We ran r2SCAN meta-GGA on a neutral H interstitial defect (H_i) in C1 N1 Nb1 Ta1 (Pmm2, orthorhombic) (supercell size: 32 atoms) and found that its maximum displacement of a host atom from its unrelaxed position is 0.049 Å.
We ran DFT (PBE) on a neutral Ge monovacancy (V_Ge) in ordered Si0.5Ge0.5 (Pmma, orthorhombic) (32-site supercell, μ_Si at the Si-rich limit) and found that its E_f is 3.04 eV.